Simulation summary

* C-type lanthanum oxide, B<sub>O</sub> defect: G0W0 from r²SCAN + r²SCAN relaxation energies (remark: r2SCAN misplaces the host's 4f levels; an unsure finite-size correction; the host's gap may be too narrow; not converged with the cell's size; not checked against measurements) (4+/5+) defect level above the top of the valence band 2.70 eV
* amorphous In-Ga-Zn-O (In:Ga:Zn = 2:1:3), O atom (bonded to 4 Zn; 3.03 Å from the defect) at an O vacancy (charge 0; the missing O was bonded to 2 In and 2 Zn; nearest metals Zn at 1.4 Å, In at 1.8 Å, Zn at 1.9 Å, In at 2.5 Å and In at 3.5 Å): LAK on r²SCAN geometries (remark: such values missed their lab check; a learned potential made the glass; the sign means little, as η is near 1) electric quadrupole coupling constant C_Q of the O-17 nucleus -1.00 MHz
* alpha-alumina, Si<sub>Al</sub>-Y<sub>Al</sub> complex, charge 0, spin 1/2, about C3 symmetry, nucleus: Al with 6 O at 1.79 to 2.00 Å, 3.76 Å from the atom with the most spin, mean of 3 alike: r²SCAN on HSE06 geometries (remark: this charge is never the stable one) ²⁷Al nuclear quadrupole coupling constant (NQCC) -5.26 MHz, atomic spin population (Voronoi partitioning) 0.004 electrons
* adsorbed CH<sub>3</sub>OH on Ru(0001) bearing 0.6 preadsorbed 4-isopropyltoluene (p-cymene) molecules per nm², 1.59 nm² cell, cymene: p-cymene: rev-vdW-DF2 (remark: this method missed its lab check on clean surfaces; the clean surface's cell may differ in width) coverage-induced change in adsorption energy from the clean surface (positive if weaker) 0.08 eV
* C (space group Fd-3m), S on C's site next to S on C's site, charge -1, spin 1/2, about Cs symmetry, nucleus: C with 2 C at 1.48 Å and 2 S at 1.66 to 1.92 Å, 1.66 Å from the atom with the most spin, mean of 2 alike: hybrid DFT (HSE06) isotropic ¹³C hyperfine coupling constant 22.3 MHz, ¹³C anisotropic hyperfine parameter b (A∥ = a + 2b) 11.3 MHz, atomic spin population (Voronoi partitioning) 0.100 electrons, s-orbital spin population in the atom's PAW sphere 0.005 electrons, p-orbital spin population in the atom's PAW sphere 0.054 electrons
* amorphous Si<sub>2</sub>N<sub>2</sub>O slab with 1.7 NH<sub>2</sub>, 3.4 OH and 3.4 NH per square nanometre, after adsorbing 6.8 HF per square nanometre, removal of one surface atom as NH3(g), 1.18 nm² slab cell: HSE06//r²SCAN+rVV10 (remark: not checked against measurements; a rebuilt layer, which a real surface needn't reach; an upper bound; one patch of a glass that a learned potential made; the starting surface has a lower form) energy required for removal at the least strongly held site found, any ligands being taken from the surface 0.44 eV
* Nb(110) with one Nb atom 4.6 Å below the surface replaced by Pd: rev-vdW-DF2 height of the palladium atom over the uppermost atoms of the pristine surface -4.59 Å, off-site relaxation distance of palladium 0.01 Å, nearest Pd–Nb separation 2.85 Å, Bader net atomic charge Q(Pd) -1.22 e, max. host atom displacement 0.05 Å
* Al–As bond cleavage in AlCl₂(H₂O)-AsH₂ (a cluster model of AlAs) by HCl in aqueous solution, 1 M pre-complexed etchant, +3 explicit H2O, new metal-ligand bond forms first: LC-ωPBE-D3(BJ)/SMD//B3LYP-D4 (remark: this method missed its lab check; the metal has fewer neighbors than in many solids, so may react far more easily than its film; the metal may hold too few waters; ωB97M-V's barriers on metals are below measured ones) Gibbs free energy of activation ΔG‡ at 25 °C for the greatest climb from the reactants or any previously reached minimum 47.4 kJ mol⁻¹, log₁₀(k<sub>TST</sub>/s⁻¹) per bond (25 °C, [preassociated etchant] = 1 M) 4.5
* rutile GeO<sub>2</sub> (P42/mnm) with Nb/(Nb+Ge) = 2.08% (7.5×10²⁰ cm⁻³), regularly spaced neutral dopants, constrained to the pristine r2SCAN cell, no SO coupling: LAK on r²SCAN geometries (remark: not checked against measurements) Nb-projected weight of the conduction-band edge 0.2 %, spin splitting at the bottom of the conduction band (E<sub>minority</sub> − E<sub>majority</sub>) 0.003 eV
* hydroxylated m-HfO<sub>2</sub>(-111) slab with 2.3 singly coordinated and 2.3 bridge-bonded OH groups per nm² of surface, Cl atom (in Cl2OV; bonded to V) of the adsorbed product of the step O-H* + VOCl3 → O-VOCl2* + HCl, at a coverage of 0.76/nm²: HSE06 ΔSCF on r²SCAN+rVV10 geometries (remark: its lab check passed, but had no case like this; the product may have lower forms) binding energy E<sub>b</sub> of the chlorine 2p3/2 level with respect to the vacuum level of the surface without adsorbates (calibrated to one measured line) 203.56 eV
* unpassivated GaAs(110) surface, etch step *AsH2 + *AsH → *As + AsH3(g) (AsH3 forming from AsH2 and a neighbouring AsH; once the site has reacted with 3 HCl), A<sub>cell</sub> = 1.35 nm²: r²SCAN+rVV10 (remark: the initial surface may have a lower form) zero point correction to the reaction barrier -0.12 eV
* a C vacancy with added 2 H near the interface of SiO2 on the polar faces of 4H-SiC, 3.8 Å into the 4H-SiC from interface 1, the Si face, (0001), of 4H-SiC against SiO2: DFT (r2SCAN) (remark: one site in one model; not checked against measurements) binding energy (positive if bound) relative to 2 separate atoms of interstitial H 7.0 Å into the 4H-SiC (Fermi level at the VBM of 4H-SiC) 2.33 eV, binding energy (positive if bound) relative to 2 separate atoms of interstitial H 7.0 Å into the 4H-SiC (Fermi level at mid-gap of 4H-SiC) 5.01 eV, binding energy (positive if bound) relative to 2 separate atoms of interstitial H 7.0 Å into the 4H-SiC (Fermi level at the CBM of 4H-SiC) 2.07 eV